Simulation summary

compound  space group  case  functional  formation energy with Fermi level in mid gap [eV]
PtP$_{2}$S$_{6}$  C2  Cl dopant on a S site, site 4c at 0.24 -0.0 0.76, in the growth that favours it most  r2SCAN+rVV10 with HSE06 band edges  1.03
ordered Hg$_{0.5}$Zn$_{0.5}$Se  I-42d  Hg-site vacancy, in the growth that favours it most  r2SCAN+rVV10 with HSE06 band edges  1.38
Ca$_{2}$ZnO$_{3}$  Cmc2$_{1}$  H interstitial, in the growth that favours it most  r2SCAN with HSE06 band edges  0.38
Cu$_{2}$Ga$_{2}$Te$_{3}$S  C2  Si dopant on a Ga site, in the growth that favours it most  r2SCAN+rVV10 with HSE06 band edges  0.98